First-principles data

Task: estimate the ωB97X-D3(BJ) result for gaseous GeH3(hmds)⁻ (doublet, anion of: (bis(trimethylsilyl)amino)germane) (remark: the ion is at best metastable).
Answer: Ge Hirshfeld charge 0.06 e, minimum Hirshfeld atomic charge among terminal H atoms on the central Ge -0.17 e, max. Hirshfeld charge per terminal H on central Ge -0.11 e, Hirshfeld charge on the hexamethyldisilazide ligand -0.67 e, Hirshfeld spin population on the Ge atom 0.52 and lowest Hirshfeld spin population among terminal H ligands on the Ge center 0.01